DFT results

formula & symmetry & system & method & remark & result \\
\hline
orthorhombic TiSi & Pnma, No. 62 & (210) facet, outer planes as cut: Ti2/Ti2/Si2/Si2 at depths of 0.0/0.5/0.6/2.3 Å, axes: 6.5 × 3.6 × 5.0 Å & optB88-vdW//rev-vdW-DF2 & not checked against measurements & work function 3.73 eV \\
bare Ge(100), with buckled dimers (p(2×2)) & - & reaction HfCl4 → HfCl3* + Cl* (dissociative adsorption), A = 1.28 nm² per surface cell & r²SCAN+rVV10 & not checked against measurements & adsorption energy before reaction (negative if bound) -1.11 eV; reaction energy (from the separated reactants to the product) -0.94 eV; reaction energy (from the separated reactants to the product, at the best site found) -1.00 eV \\
4H-SiC & P6$_3$mc, No. 186 & $\mathrm{Er_{Si}}$ center, lattice site of multiplicity 2 and Wyckoff letter a, bonded to 4 C, bond lengths averaging 1.88 Å & G0W0@r²SCAN + r²SCAN relaxation energies & the host's gap may be too narrow; not converged with the cell's size; not checked against measurements; 4f levels left out & transition level above valence band (0/-1) 0.88 eV \\
a 5-atom Ru cluster on bare wurtzite ZnO(10-10) & - & lowest form found, unreacted with the surface & DFT-PBEsol & the same calculation in r2SCAN+rVV10 missed its lab check & energy per atom relative to the bulk metal 2.59 eV; binding energy per atom against free atoms (positive if bound) 5.18 eV \\
a free-standing (110) film of 6 cation layers cut from tetragonal (P42/nmc) Hf0.5Zr0.5O2 & - & indexed on a 3.6 × 3.6 × 5.2 Å cell, Hf and Zr in alternate planes, 1×2 cell, bare, held to its symmetry & r²SCAN+rVV10 & not checked against measurements; keeps its phase only while its symmetry is held; the k-mesh can miss a band edge & electron affinity (from the bulk band edge, mean of both faces) 3.69 eV \\
bare RuAl(110) & - & surface Ru atom (bonded to 6 Al and 4 Ru, and to O of the adsorbate; 0.1 Å above the adsorbate-free surface's top heavy atom) beside intact adsorbed MoOCl4, coverage 1.00 per nm² & r²SCAN on r²SCAN+rVV10 geometries & at best metastable, as a reacted form is lower & Bader charge of Ru (ground state) -1.18 e; Bader charge of Ru (with the core hole, counting its charge) -1.11 e \\
In$_2$O$_3$ in the amorphous state & - & In atom (bonded to 5 O and 1 H; to 6 O without the defect; 2.14 Å from the defect) at an O vacancy holding one H (charge +1; as H on metal; the missing O was bonded to 3 In; nearest metals In at 1.9 Å, In at 2.3 Å, In at 2.4 Å, In at 3.4 Å and In at 4.0 Å) & DFT-r2SCAN & such values missed their lab check, which had only other elements; a learned potential made the glass & quadrupole coupling C_Q of ¹¹⁵In -335 MHz; field-gradient asymmetry η 0.88 \\
wurtzite BeO & P6$_3$mc, No. 186 & $\mathrm{Co_{i}}$ center, μ$_i$ = μ$_i$(pure element) for every species & DFT-HSE06 & a lower state may be missing; a hybrid suits this metal reservoir poorly; not checked against measurements & formation energy with Fermi level in mid gap 7.29 eV; most stable charge with Fermi level in mid gap 1 e; formation energy with Fermi level at valence band top (charge +3) -2.04 eV; formation energy with Fermi level at valence band top (charge +1) 2.51 eV; formation energy with Fermi level at valence band top (charge 0) 9.18 eV; formation energy with Fermi level at valence band top (charge -1) 16.41 eV \\